Simulation summary

## AuSrBaP (F$\bar{4}$3m, #216)
r²SCAN+rVV10 results
heat of formation: -1.0 eV/atom